Simulation summary

r²SCAN predicts that the (20-1) surface of BiO2 (C2/c) (ending in half a plane of Bi over 2 O) has an E − E$_{VBM}$ of occupied surface states of 0.76 eV and a scalar surface stress ½ Tr f (positive if tensile) of 0.2 N/m.
r²SCAN+U gives the (100) surface of Cs2KFeF6 (Fm-3m) (ending in half a plane of Cs over F) an E − E$_{VBM}$ of occupied surface states of 0.18 eV and a scalar surface stress ½ Tr f (positive if tensile) of 0.3 N/m.